First-principles data

Task: estimate the PBEsol on HSE06 geometries result for Hg at the Sn position in rutile stannic oxide (space group P4_2/mnm) (spin-1/2 defect with charge -1, near-C_2h configuration).
Answer: net spin on all the Hg atoms 0.26 electrons, net spin on all the O atoms 0.72 electrons and net spin on all the Sn atoms 0.02 electrons